Simulation summary

Formula, Symmetry, System, Theory, Result
BeTl2GeTe4, I-42m, "(001) surface, 13.1 Å film", HSEsol, calculated minimum direct band gap 0.799 eV
InGaS2, I4/mcm, "Si substituting for Ga, 1 in 8", HSE, density of states within about 0.4 eV of the Fermi energy 0.044 states/eV per atom